First-principles data

rhombohedral YNi₂TaO₆ [R3] (cell parameters taken from ScNi₂TaO₆) was studied in GGA-PBEsol, where its Debye temperature from elastic constants equals 417.3 K.
Ti2Si2O7 [C2/m] (on the lattice of Sc2Si2O7) was studied in GGA-PBEsol, where its average DOS within approximately ±0.4 eV of the Fermi level equals 0.504 states/eV per atom, its DOS spin polarization near EF equals 94.20 % and its maximum local spin moment equals 0.799 Bohr magnetons.
Lu2WMo [P4mm] (-3% biaxial strain in the (100) plane, other dimensions held) was studied in r²SCAN (remark: doubtful), where its strain energy per atom equals 30.56 meV/atom.
MnCo2Ir2ZnGa2 [P4mm] was studied in HSE, where its net magnetic moment μ equals 0.83 Bohr magnetons per atom.
Within rev-vdW-DF2, trigonal Sn₃Si₅C₆Ge₂ [P3m1] (ε_biax = +0.8% in the (0001) plane) is found to have an average DOS within approximately ±0.4 eV of the Fermi level of 0.142 states/eV per atom, a strain energy per atom of 1.571 meV/atom and an average of the two in-plane principal stresses (tension taken as positive) of 2.019 GPa.
Within r²SCAN, tetragonal GeSi₇ [P4̄m2] is found to have a bulk modulus K of 94 GPa.
tetragonal HfTiZr₄Si₄ [P4/m] (+2% biaxial strain in (001), no Poisson relaxation) was studied in MGGAC, where its average DOS within approximately ±0.2 eV of the Fermi level equals 0.752 states/eV per atom.
trigonal CsTlZn₂Sb₂ [P3̄m1] was studied in GGA-PBEsol, where its min. optical phonon freq. at Γ (imag. as negative) equals 38.69 cm⁻¹.
Within LDA, NiGe [C2/m] (remark: doubtful: it includes the strain energy of another functional's geometry) is found to have an E_f of -0.25 eV atom⁻¹.
tetragonal Rh₂CoGe [I4/mmm] was studied in SevenNet-l3i5 (machine-learned potential), where its E_f equals -0.26 eV atom⁻¹.
tetragonal Hf₂V₂SiGe [I4mm] was studied in RPA@r2SCAN, where its E_f equals -0.67 eV atom⁻¹.
rhombohedral Sn₂Te₃ [R3̄m] was studied in r2SCAN+rVV10 (remark: doubtful: it relaxed to a cell whose proportions differ from the given one's by over 8%), where its V/N equals 32.7 Å3/atom.
monoclinic In₃GaPAs₃ [Cm] (ε_biax = +1% in the (001) plane) was studied in BEEF-vdW, where its strain energy per atom equals 1.430 meV/atom and its average of the two in-plane principal stresses (tension taken as positive) equals 0.854 GPa.
Within HSE06+D3, triclinic C₆H₇IO₃ [P1] is found to have a calculated bandgap energy of 5.35 eV.
Within r²SCAN, trigonal Cr₄Zn₂CS [P3̄m1] (remark: not the ground state; doubtful: it relaxed to a cell whose proportions differ from the given one's by over 8%) is found to have an average DOS within approximately ±0.2 eV of the Fermi level of 0.551 states/eV per atom, a DOS spin polarization near EF of 17.32 %, an arithmetic mean of the Voigt and Reuss shear moduli of 65.21 GPa, a Hill Young's modulus EH of 158.0 GPa, a single-crystal elastic constant C11 of 179.1 GPa and a single-crystal elastic constant C12 of 55.10 GPa.
monoclinic Mg₆Pd₈BiAs [P2/m] was studied in PET-OMAD-S (machine-learned potential), where its E_f equals -0.60 eV atom⁻¹.
rhombohedral Zr₂AgGa₃ [R3̄m] was studied in GGA-PBEsol, where its V/N equals 17.1 Å3/atom.
Within LMBJ, SnZrO3 [Amm2] (+1% biaxial strain in the (010) plane) is found to have a CBM effective mass of 0.43 m0.
orthorhombic NbV₂Ge₂Si₄ [Fmm2] was studied in PET-OMAD-S (machine-learned potential), where its arithmetic mean of the Voigt and Reuss shear moduli equals 108.4 GPa, its Hill Young's modulus EH equals 265.2 GPa, its isotropic Poisson ratio (VRH) equals 0.223, its polycrystalline longitudinal elastic wave velocity vl equals 7.082 km s⁻¹, its polycrystalline shear wave velocity equals 4.227 km s⁻¹ and its Debye temperature from elastic constants equals 581.3 K.
Within r2SCAN+D3(BJ), monoclinic Ti₅S₄Se₆ [Cm] (Cm-type order, 50% pairs of dissimilar atoms) is found to have an average DOS within approximately ±0.4 eV of the Fermi level of 0.259 states/eV per atom and an energy per atom referenced to the C2/m-ordered phase with 53% unlike pairs of 0.978 meV/atom.
Within r²SCAN, orthorhombic CaGa₂Se₂Te₂ [Cccm] is found to have a hole effective mass (harmonic mean over directions) of 0.544 m0.
V2TaC2 [C2/c] (on the lattice of Zr2TaC2) was studied in GGA-PBEsol, where its average DOS within approximately ±0.2 eV of the Fermi level equals 0.726 states/eV per atom, its DOS spin polarization near EF equals 17.98 %, its arithmetic mean of the Voigt and Reuss shear moduli equals 67.89 GPa, its Hill Young's modulus EH equals 120.4 GPa, its maximum local spin moment equals 0.568 Bohr magnetons and its isotropic Poisson ratio (VRH) equals -0.113.
Within GW (G₀W₀@HSE06), rhombohedral SrSnZr₂O₆ [R3] is found to have a calculated bandgap energy of 4.68 eV.
Within rSCAN, LiLuTe2 [R-3m] is found to have a hole effective mass (harmonic mean over directions) of 0.372 m0.
Within r²SCAN, tetragonal Pb₆Cd₂TeSSe₆ [I4mm] is found to have a V/N of 28.4 Å3/atom.
Within PET-OMAD-S (machine-learned potential), orthorhombic ZrCoGe [Pnma] is found to have a V/N of 15.0 Å3/atom.
Within GGA-PBEsol, scheelite SrWO₄ (uniaxial [110] strain of +3%, laterally clamped) is found to have a calculated bandgap energy of 4.31 eV.
tetragonal V₂CoNiSi₂ [P4̄m2] (ε_biax = -1% in the (001) plane) was studied in mBEEF, where its calculated bandgap energy equals 0.00 eV.
Within r²SCAN, trigonal Ti₃TaTl₂C₂ [P3m1] (at 3 gigapascals) is found to have an average DOS within approximately ±0.2 eV of the Fermi level of 0.353 states/eV per atom.
tetragonal SiGe [P4̄m2] was studied in MS2, where its V/N equals 21.4 Å3/atom.
tetragonal Ti₂Nb₃Ru₅ [P4/mmm] was studied in AM05 (remark: doubtful: it includes the strain energy of another functional's geometry), where its E_f equals -0.41 eV atom⁻¹.
Within GGA-PBEsol, hexagonal VSn₂ [P6₂22] is found to have an average DOS within approximately ±0.2 eV of the Fermi level of 0.737 states/eV per atom, a DOS spin polarization near EF of 28.02 %, a maximum local spin moment of 0.435 Bohr magnetons and a relative total energy (P6422 phase taken as zero) of 0.00 meV/atom.